{"formula": "SiO2 on Si(001) (model 4)", "case": "Si atom (bonded to 1 F at 1.57 Å and 3 O at 1.62 to 1.64 Å; bonded to the added F; 3.8 Å into the amorphous SiO2 from the interface) at a Si dangling bond (backed by three O) with added F (charge 0; 4.0 Å into the amorphous SiO2 from the interface) in a stack", "xc": "HSE06 ΔSCF", "remark": "atoms' shifts narrowly missed their lab check; one small model of the interface; the frozen core made Si's shifts 12% too large in test molecules; includes this model's interface dipole", "Si 2p core-level shift relative to the mean binding energy inside defect-free Si [eV]": 4.23}
{"formula": "SiO2/4H-SiC(1-100) stack", "case": "Si atom (bonded to 3 O at 1.62 to 1.67 Å and 1 Si at 2.48 Å; 1.4 Å from the defect's centre; 4.4 Å into the amorphous SiO2 from the interface) at an O vacancy (charge 0; 5.4 Å into the amorphous SiO2 from the interface) in a stack", "xc": "PBEsol ΔSCF on HSE06 geometries", "remark": "atoms' shifts narrowly missed their lab check; one small model of the interface; the frozen core made Si's shifts 12% too large in test molecules; includes this model's interface dipole", "E_B(Si 2p) − ⟨E_B⟩(Si 2p inside defect-free 4H-SiC) [eV]": 1.84, "initial-state term of the Si 2p XPS chemical shift, measured from the mean peak position within the 4H-SiC of the defect-free model [eV]": 0.85, "final-state (FS) part of the silicon 2p photoemission line shift from the interior average of the 4H-SiC in the absence of the defect [eV]": 0.99}